With DFT-LDA, we obtain for Pt4Sr2Si3 in No. 119 (-1% biaxial strain in the (100) plane) a DOS near E_F (about ±0.2 eV) of 0.610 states/eV per atom.
Calculations on Ta2HfSi2 in No. 127 with r²SCAN-L yield a DOS near E_F (about ±0.2 eV) of 0.207 states/eV per atom.
With RPA@r²SCAN, we obtain for LiS in No. 194 an E_f of -1.18 eV atom⁻¹.
Calculations on Cu2AgO4 in No. 74 (-1.5% biaxial strain in the (010) plane) with DFT (r2SCAN) yield a unit-cell edge length b of 10.20 Å, a lattice parameter c of 5.769 Å, a ρ_calc of 5.721 g cm⁻³, a mean nearest-neighbour distance of 1.878 Å, a smallest first-neighbour distance of copper of 1.853 Å and a maximum first-shell bond length around copper of 1.859 Å.
With vdW-DF2, we obtain for Sc2Sr2O5 in No. 123 (-3% uniaxial strain along [100], other dimensions held) a hole eff. mass (directional harmonic avg.) of 1.243 m_e, an E_strained − E_unstrained of 6.522 meV per atom and a uniaxial stress (tension positive) of -4.449 GPa.
With r²SCAN+rVV10, we obtain for Al3CuCo3Ir in No. 99 a calculated energy band gap of 0.00 eV.
With DFT (PBEsol), we obtain for PbBa2Te3 in No. 164 a c13 of 28.83 GPa, a c33 of 51.32 GPa, a c44 of 30.96 GPa, a Poisson's ratio (Voigt–Reuss–Hill average) of 0.274, a longitudinal sound speed in the polycrystalline material of 3.152 km/s and a speed of sound (shear waves, polycrystal) of 1.758 km/s.
Calculations on LiBa2O2F in No. 166 with DFT (PBEsol) yield a hole eff. mass (directional harmonic avg.) of 2.058 m_e, an arithmetic mean of the Voigt and Reuss shear moduli of 14.47 GPa, a Hill Young's modulus E_H of 39.65 GPa, a c11 of 82.52 GPa and a c12 of 44.81 GPa.
Calculations on GaCoMg in No. 129 with DFT (r2SCAN) yield a cell volume per atom of 15.7 Å^3/atom.
Calculations on SnO2 in No. 40 with DD-RSH-CAM yield a calculated energy band gap of 6.17 eV. Experiment gives SnO2 (rutile, P42/mnm) a band gap of 3.5 eV.
With hybrid DFT (HSE06), we obtain for Rb2Tl2TeSe in No. 15 a calculated energy band gap of 0.92 eV.
With r²SCAN+rVV10, we obtain for NiIr2PtGe4 in No. 6 a DOS near E_F (about ±0.2 eV) of 0.191 states/eV per atom.